crystal, symmetry, method, remark, E_form [eV/atom]
AgInOS, P21/c, PBEsol, -, -0.77
Cd3LaZr2, P4/mmm, r2SCAN+rVV10, doubtful: it includes the strain energy of another functional's geometry, -0.18
CGe3Sn4, P3m1, PBEsol, -, 0.43
HfCrPt6, P4/mmm, WC, doubtful: it includes the strain energy of another functional's geometry, -0.65
O8PbSe2Tl2, R-3m, PBEsol, -, -0.91
CsLiTlBi, R3m, MS2, doubtful: it includes the strain energy of another functional's geometry, -0.35
BaBi2O6Zr, R3, MACE-MPA-0+D3(BJ) (machine-learned potential), -, -2.35
Co2InNb2, P4/mbm, r2SCAN, -, -0.08
Ag2LiS4Sb, I-42m, PBEsol, -, -0.35
SiCoGe, Pnma, MACE-MPA-0 (machine-learned potential), -, -0.12
Al4Co4TaTi3, Pmm2, PBEsol, -, -0.28
Pd5TeV, P4/mmm, PBEsol, -, -0.23
AsHInNa, P63mc, r2SCAN, -, -0.38
CdMg4Pt3, P4/mmm, r2SCAN-L, doubtful: it includes the strain energy of another functional's geometry, -0.67
AlGaSe2Te2Zn, C2, PBEsol, -, -0.52
LuN2Nb, P63/mmc, MS2, -, -1.58